Formula	System	Theory	Remark	ΔE_seg for the lowest-energy segregation site, bulk CuAl2 substitutional reference (negative = attractive) [eV]
Al at a Cu site of the [001] Σ5 (310) symmetric tilt grain boundary in θ-CuAl2	one antisite per 0.91 nm² of boundary area	RPBE	not checked against measurements	-0.01
Cu substituting for Al at the coincidence interface of Al-terminated θ-CuAl2(001) with TiN(001)	one antisite atom per 0.72 nm², 1:4 coincidence of surface cells, 0° rotation, TiN strained by 0.3% and 0.3%	PBEsol	not checked against measurements; an idealized interface, with no sites tried inside the TiN; the antisite atom relaxes over 1 Å off that site	-0.22
Al substituting for Cu at the metastable form of the coincidence interface of Al-terminated θ-CuAl2(001) with Ta-terminated WC-type TaN(0001)	one antisite atom per 1.08 nm², matched at 3:15 surface cells, rotated by 15°, TaN strained by 0.1% and -3.7%	r2SCAN	not checked against measurements; an idealized interface, with no sites tried inside the TaN; the clean interface may be only metastable	-1.08